DFT results

When the reaction AlH3(N(CH3)3)* → AlH3* + N(CH3)3* on Al/Ir-terminated IrAl(110) precovered with 3.9 Al per nm² (cell cross-section 1.02 nm^2) is calculated with harmonic transition-state theory on r²SCAN+rVV10//rev-vdW-DF2 (remark: the same calculation in rev-vdW-DF2 missed its lab check on clean surfaces' barriers; the surface itself rearranges; the barrier may be far too high, as the path may not begin at the reactant's lowest pose; only an estimate, as no saddle converged; may be too fast, as any rise to the separated fragments isn't counted), the log10(k1/s⁻¹), forward step, T = 200 °C is 5.3, the log10(k1/s⁻¹), forward step, T = 300 °C is 7.0 and the log10(k1/s⁻¹), forward step, T = 400 °C is 8.1.
When HCl* → Cl* + H* on Si/Ti-terminated Ti5Si3(0001) is calculated with harmonic transition-state theory on optB88-vdW//rev-vdW-DF2 (remark: the same calculation in rev-vdW-DF2 missed its lab check on barriers; the program warned about an electronic state; the saddle is mainly another motion than the bond's breaking), the log10(k1/s⁻¹), forward step, T = 200 °C is 12.7, the log10(k1/s⁻¹), forward step, T = 300 °C is 12.7, the log10(k1/s⁻¹), forward step, T = 400 °C is 12.7, the log₁₀(k_−1/s⁻¹), reverse step, per site with θ = 1 for each reacting adsorbate, T = 300 °C is -17.9 and the log10 of the reactive sticking coefficient at 300 °C is 0.0.
When the reaction Ti(N(CH3)2)2Cl2* + H* → Ti(N(CH3)2)2Cl* + HCl* on Al-terminated Al3Ti(110) precovered with 17.1 H per nm² (1.4 nm² cell) is calculated with harmonic transition-state theory on rev-vdW-DF2 (remark: this method missed its lab check on clean surfaces' barriers; the layer rearranges into a higher form than its reference, and a lower one may exist; the search may have missed a lower arrangement of the layer; only an estimate, as no saddle converged; may be too fast, as any rise to the separated fragments isn't counted), the log10 of the forward rate constant in site⁻¹ s⁻¹ at 200 °C and unit coverages is -10.4, the log10 of the forward rate constant in site⁻¹ s⁻¹ at 300 °C and unit coverages is -6.2 and the log10 of the forward rate constant in site⁻¹ s⁻¹ at 400 °C and unit coverages is -3.3.
When the reaction Ru(acac)3* → Ru(acac)2* + acac* on Ru(0001) precovered with 13.2 Al per nm² (1.59 nm² cell, acac: acetylacetonate) is calculated with harmonic transition-state theory on r²SCAN+rVV10//rev-vdW-DF2 (remark: the same calculation in rev-vdW-DF2 missed its lab check on clean surfaces' barriers; the surface itself rearranges; the search may have missed a lower arrangement of the layer; DFT didn't follow the whole path; may be too fast, as any rise to the separated fragments isn't counted), the log10(k1/s⁻¹), forward step, T = 200 °C is 8.9, the log10(k1/s⁻¹), forward step, T = 300 °C is 9.7, the log10(k1/s⁻¹), forward step, T = 400 °C is 10.3 and the log10 of the reactive sticking coefficient at 300 °C is 0.0.
When the reaction CO* → C* + O* on Al-terminated D023-ZrAl3(110) is calculated with harmonic transition-state theory on optB88-vdW//rev-vdW-DF2 (remark: the same calculation in rev-vdW-DF2 missed its lab check on barriers; no saddle was found on the path), the log10(k1/s⁻¹), forward step, T = 200 °C is 9.1, the log10(k1/s⁻¹), forward step, T = 300 °C is 9.6, the log10(k1/s⁻¹), forward step, T = 400 °C is 10.0, the log₁₀(k_−1/s⁻¹), reverse step, per site with θ = 1 for each reacting adsorbate, T = 300 °C is -4.9 and the log10 of the reactive sticking coefficient at 300 °C is 0.0.
We ran harmonic transition-state theory on RPBE//rev-vdW-DF2 on the reaction Co(iPr-dad)2* → Co(CH3CH(CH3)NCHCNCH(CH3)CH3)(iPr-dad)* + H* on Si-terminated CoSi2(111) precovered with 6.1 H per nm² (1.49 nm² cell, iPr-dad: 1,4-diisopropyl-1,4-diazabutadiene) (remark: may be too fast, as any rise to the separated fragments isn't counted; the reactant is unbound in this method, so this means little) and found that its log10(k1/s⁻¹), forward step, T = 200 °C is 0.4, its log10(k1/s⁻¹), forward step, T = 300 °C is 2.6 and its log10(k1/s⁻¹), forward step, T = 400 °C is 4.1.
We ran harmonic transition-state theory on rev-vdW-DF2 on the reaction Mo(CH2CHCH2)Cp(CO)2* + O* → Mo(CH2CHCH2)(CO)2* + cyclo[CH(O)CHCHCHCH]* on Mo(321) precovered with 10.8 O per nm² (cell cross-section 1.67 nm^2) (remark: this method missed its lab check on clean surfaces' barriers; an adsorbed state may be short-lived; it may split as it lands; the barrier may be far too high, as the path may not begin at the reactant's lowest pose; only an estimate, as no saddle converged; may be too fast, as any rise to the separated fragments isn't counted) and found that its log10 of the forward rate constant in site⁻¹ s⁻¹ at 200 °C and unit coverages is -20.6, its log10 of the forward rate constant in site⁻¹ s⁻¹ at 300 °C and unit coverages is -15.2 and its log10 of the forward rate constant in site⁻¹ s⁻¹ at 400 °C and unit coverages is -11.3.
We ran harmonic transition-state theory on r²SCAN+rVV10//rev-vdW-DF2 on the reaction Ru(acac)3* → Ru(CH3C(O)CC(CH3)O)(acac)2* + H* on Al-terminated RuAl(100) precovered with 11.2 H per nm² (1.61 nm² cell, acac: acetylacetonate) (remark: the same calculation in rev-vdW-DF2 missed its lab check on clean surfaces' barriers; the barrier may be far too high, as the path may not begin at the reactant's lowest pose; may be too fast, as any rise to the separated fragments isn't counted) and found that its log10(k1/s⁻¹), forward step, T = 200 °C is -12.1, its log10(k1/s⁻¹), forward step, T = 300 °C is -8.1 and its log10(k1/s⁻¹), forward step, T = 400 °C is -5.3.
We ran harmonic transition-state theory on rev-vdW-DF2 on H2_ad → 2 H_ad on Rh(211) with a preadsorbed O layer of 7.5 atoms nm⁻² (cell cross-section 1.07 nm^2) (remark: this method missed its lab check on clean surfaces' barriers) and found that its log10(k1/s⁻¹), forward step, T = 200 °C is 13.0, its log10(k1/s⁻¹), forward step, T = 300 °C is 13.0, its log10(k1/s⁻¹), forward step, T = 400 °C is 13.0 and its log₁₀(k_−1/s⁻¹), reverse step, per site with θ = 1 for each reacting adsorbate, T = 300 °C is 10.3.
We ran harmonic transition-state theory on optB88-vdW//rev-vdW-DF2 on the surface reaction WCl6_ad → WCl5_ad + Cl_ad on Si-terminated WSi2(112) (tetragonal phase) in the presence of 18.5 coadsorbed W per nm² (cell cross-section 1.24 nm^2) (remark: the same calculation in rev-vdW-DF2 missed its lab check on clean surfaces' barriers; an adsorbed state may be short-lived; it may split as it lands; the layer is metastable; only an estimate, as no saddle converged) and found that its log10(k1/s⁻¹), forward step, T = 200 °C is 12.1, its log10(k1/s⁻¹), forward step, T = 300 °C is 12.1, its log10(k1/s⁻¹), forward step, T = 400 °C is 12.1 and its log₁₀(k_−1/s⁻¹), reverse step, per site with θ = 1 for each reacting adsorbate, T = 300 °C is -26.7.
We ran harmonic transition-state theory on RPBE//rev-vdW-DF2 on the reaction Sc(Me-amd)3* + H* → Sc(Me-amd)2* + HMe-amd* on Al/Sc-terminated Al3Sc(111) precovered with 6.9 H per nm² (2.03 nm² cell, HMe-amd: N,N'-dimethylacetamidine, Me-amd: N,N'-dimethylacetamidinate) (remark: the search may have missed a lower arrangement of the layer; the barrier may be too low, as DFT didn't follow the whole path; a lower path may have been missed; only an estimate, as no saddle converged; may be too fast, as any rise to the separated fragments isn't counted) and found that its log10 of the forward rate constant in site⁻¹ s⁻¹ at 200 °C and unit coverages is 2.9, its log10 of the forward rate constant in site⁻¹ s⁻¹ at 300 °C and unit coverages is 4.7 and its log10 of the forward rate constant in site⁻¹ s⁻¹ at 400 °C and unit coverages is 6.0.
We ran harmonic transition-state theory on r²SCAN+rVV10//rev-vdW-DF2 on the reaction Al(EtCp)(CH3)2* → Al(EtCp)(CH3)* + CH3* on Al-terminated Ni2Al3(10-11) (remark: the same calculation in rev-vdW-DF2 missed its lab check on barriers; an adsorbate's ring lies on the surface, and has nearly left its metal; the saddle has no imaginary mode on a rigid slab; the saddle is mainly another motion than the bond's breaking; further bonds break past the saddle) and found that its log10(k1/s⁻¹), forward step, T = 200 °C is 9.6, its log10(k1/s⁻¹), forward step, T = 300 °C is 10.0, its log10(k1/s⁻¹), forward step, T = 400 °C is 10.3 and its log₁₀(k_−1/s⁻¹), reverse step, per site with θ = 1 for each reacting adsorbate, T = 300 °C is 9.0.